{"compound": "α-cristobalite SiO2(101) with 4.9 single silanols per nm²", "system": "reaction Sn-O-H* + ZrCl4 → Sn-O-ZrCl3* + HCl (next cycle's ligand exchange; following O-H* + SnCl4 → O-SnCl3* + HCl and then O-SnCl3* + H2O → O-SnCl2(OH)* + HCl and then O-SnCl2(OH)* + H2O → O-SnCl(OH)2* + HCl and then O-SnCl(OH)2* + H2O → O-Sn(OH)3* + HCl; the grafted Sn is bonded to one O and one OH of the surface), 1.63 nm² cell", "method": "rev-vdW-DF2//r²SCAN+rVV10", "remark": "not checked against measurements; includes a rearrangement of the surface; the starting surface has a lower form", "adsorption energy before reaction (negative if bound) [eV]": -1.59}